Computed values

With HSE06-D3(BJ)//r2SCAN+rVV10 with a CCSD(T) cluster correction, we obtain for the etch step (*N)2(*NH)GeF + HCl(g) → (*N)2GeClF···*NH2 (HCl adding across the Ge-N back bond (to *NH); Ge in place of the reacting Si atom) on β-Si3N4(0001) with 6.0 NH2 and 6.0 NH per nm² (1.50 nm² cell) (remark: r2SCAN+rVV10 missed its lab check on barriers; a higher saddle may lie on the way; a proton is already shared or passed in the adsorbed state) an activation barrier (from the adsorbed state) of 1.28 eV. With HSE06-D3(BJ)//r2SCAN+rVV10, we obtain for the reaction N2H4 → NHNH2* + H* (dissociative adsorption) on bare Si(100), with buckled dimers (p(2×2)) (calculated in a cell of 1.18 square nanometers) (remark: r2SCAN+rVV10 missed its lab check on barriers) an activation barrier (from the adsorbed state) of 1.00 eV, a transition-state energy (relative to the separated reactants) of -0.85 eV and a reverse barrier of 1.21 eV. Calculations on the etch step (*Ge)2(*SiF)GeF → the surface without it + GeF2(g) (GeF2 leaving, with its neighbour's F) on Si0.5Ge0.5(100)-(2×1), with one F on each dimer atom (1.22 nm² cell) with rev-vdW-DF2//r2SCAN+rVV10 (remark: r2SCAN+rVV10 missed its lab check on barriers; for the first to leave a perfect terrace; its electronic state is in doubt; one random arrangement of the alloy) yield an activation barrier of 3.48 eV and a reverse barrier (from an intermediate) of 0.76 eV. Calculations on the etch step (*O)2SiF2 + FNO(g) → (*O)SiF3 + *ONO (FNO breaking the Si-O back bond) on amorphous SiO₂ with an areal fluorine density of 4.1 atoms/nm² (site: Si, initial bonds: F 1.56 Å, F 1.58 Å, O 1.60 Å, O 1.61 Å, bond broken: 1.61 Å, cell area: 1.45 nm²) with RPBE//r2SCAN+rVV10 (remark: r2SCAN+rVV10 missed its lab check on barriers; a lower path may exist; one patch of a glass that a learned potential made; one site of one small amorphous model; the surface is metastable, as it has a lower form) yield an activation barrier (from the adsorbed state) of 0.59 eV, a transition-state energy (relative to the separated reactants) of 0.76 eV, a reverse barrier of 0.28 eV and an overall barrier (largest rise from any state to a later one) of 0.76 eV. With rev-vdW-DF2//r2SCAN+rVV10, we obtain for the reaction NH3(g) → NH2* + H* (dissociative adsorption; NH2 goes to the Si atom and H to the C atom) at an atom of a step's edge and a top atom bonded to it (bare Si and bare C) on stepped (0001̄) surface of 4H-SiC (bilayer step height), all other surface sites capped by H (cell cross-section 2.62 nm² parallel to the surface) (remark: r2SCAN+rVV10 missed its lab check on barriers) an activation barrier (from the adsorbed state) of 0.51 eV, a transition-state energy (relative to the separated reactants) of -0.78 eV and a reverse barrier of 2.32 eV. With r2SCAN+rVV10, we obtain for the reaction [C5H7O2]* + Ru(dmbd)(CO)3 → [C5H7O2]Ru(dmbd)(CO)2* + CO (Ru(dmbd)(CO)3 = tricarbonyl(2,3-dimethylbutadiene)ruthenium) at a full inhibitor layer of acetylacetone (enol) (bound by Hacac → C5H7O2* + ½ H2; 3.4 per nm²), less one molecule per cell, on TiN(100) (clean surface) (cell footprint 1.78 nm²) (remark: not checked against measurements; from a constrained structure, not a true saddle; its electronic state is in doubt) an activation barrier (from the adsorbed state) of 2.67 eV. Calculations on the reaction O-H* + Ta(NMe2)5 → O-Ta(NMe2)4* + HNMe2 (first ligand exchange) on OH-covered a-HfO₂ with 6.7 OH nm⁻² (cell cross-section 1.19 nm² parallel to the surface) with RPBE//r2SCAN+rVV10 (remark: r2SCAN+rVV10 missed its lab check on barriers; a barrierless path may exist; a more strongly bound state lies off this path; one patch of a glass that a learned potential made) yield an activation barrier (from the adsorbed state) of 1.13 eV. Calculations on the reaction Ge2H6(g) → GeH3* + GeH3* (dissociative adsorption) at the two atoms of one dimer (bare Ge and bare Ge) on 2×1-reconstructed Ge(001), otherwise H-terminated (cell cross-section 2.56 nm² parallel to the surface) with rev-vdW-DF2//r2SCAN+rVV10 (remark: r2SCAN+rVV10 missed its lab check on barriers) yield an activation barrier (from the adsorbed state) of 0.92 eV, a transition-state energy (relative to the separated reactants) of 0.44 eV and an overall barrier (largest rise from any state to a later one) of 0.92 eV. With optB88-vdW//r2SCAN+rVV10, we obtain for the reaction C2H5S* + H2 → EtSH + H* at a full inhibitor layer of ethanethiol (bound by EtSH + OH* → C2H5S* + H2O; 4.5 per nm²) on amorphous Al₂O₃ film surface with an areal OH density of 7.2/nm² (cell footprint 1.11 nm²) (remark: r2SCAN+rVV10 missed its lab check on layers' densities and losses; an approximate top, which may be no true saddle; one patch of a glass that a learned potential made; the slab has a lower form) an activation barrier (from the adsorbed state) of 1.56 eV and a transition-state energy (relative to the separated reactants) of 1.48 eV. Calculations on the ligand transfer F* + BCl3 → Cl* + BFCl2, which hands Cl to a top La atom (originally bonded to 9 F) on LaF₃(0001) surface (simulation cell with a 1.33 nm² cross-section parallel to the surface) with RPBE//r2SCAN+rVV10 (remark: r2SCAN+rVV10 missed its lab check on barriers) yield an activation barrier (from the adsorbed state) of 0.34 eV, a transition-state energy (relative to the separated reactants) of 0.23 eV, a reverse barrier (from the adsorbed products) of 0.48 eV and an overall barrier (largest rise from any state to a later one, desorption included) of 0.34 eV. With r2SCAN on r2SCAN+rVV10 geometries, we obtain for the reaction Al-O + H2O → Al-OH + H-O of one molecule with one Al-O bond in amorphous Al3O3N (at one 1.72 Å bond picked as typical, with the attacked Al bonded to 3 O and 1 N, and the leaving O to 3 Al at angles of 109° and 144° to the bond) (remark: barely checked against measurements; a learned potential made the glass; other bonds change too; probably about 0.2 eV too low, to judge by coupled cluster on molecules; the search is unsure in glasses with a metal; includes the molecule's move from another atom, where it may react more easily; the attacked bond doesn't fully break) an activation barrier (from the molecule's lowest state beside the bond) of 0.29 eV. With r2SCAN+rVV10, we obtain for the reaction SiH4(g) → SiH3* + H* (dissociative adsorption; SiH3 goes to the Al adatom and H to the Al rest atom) at an adatom and the nearest rest atom (bare Al and bare Al) on otherwise bare AlN(0001) with a 2x2 array of Al adatoms (calculated in a cell of 1.00 square nanometers) (remark: this method missed its lab check on barriers; other bonds change too) an activation barrier (from an intermediate) of 0.48 eV and a transition-state energy (relative to the separated reactants) of -0.39 eV. With optB88-vdW//r2SCAN+rVV10, we obtain for the reaction Ti(NMe2)4 → C8H23N4Ti* + H* (by C-H scission; Ti(NMe2)4 = tetrakis(dimethylamido)titanium) on Co (0001), bare (cell footprint 0.84 nm²) (remark: r2SCAN+rVV10 missed its lab check on barriers; crowded by its periodic images) an activation barrier (from the adsorbed state) of 0.58 eV and a transition-state energy (relative to the separated reactants) of -1.36 eV.